| formula | space group | case | theory | remark | result |
|---|---|---|---|---|---|
| RbCaVI5Cl | P1 | - | DFT-r2SCAN | - | mean I NN distance 2.805 Å |
| MnCo5Ge3 | P63/mcm | - | PBEsol+DMFT | not the ground state | largest screened d-shell local moment in the paramagnetic phase 3.135 Bohr magnetons; largest instantaneous d-electron local moment 3.368 Bohr magnetons |
| BeGeLi₂ | No. 216 | - | DFT-PBEsol | - | cell volume per atom 12.0 Å³/atom |
| Al₂Ba₁₂Zn | No. 87 | - | optB88-vdW | - | theoretical Eg 0.00 eV |
| AlCo₈ | No. 139 | - | PET-OMat-S (machine-learned potential) | - | enthalpy of formation -0.09 eV per atom |
| AgAl | No. 123 | (1 0 0) facet, t_film = 4.3 Å | r2SCAN+SOC | - | D(E) averaged from about 0.2 eV below to about 0.2 eV above EF 0.357 states/eV per atom |
| AsCa₂CdPZn | No. 6 | - | MACE-MPA-0 (machine-learned potential) | - | cell volume per atom 24.1 Å³/atom |
| HLiPd | No. 123 | (1 1 0) facet, t_film = 15.6 Å | WC | - | work function φ 3.28 eV |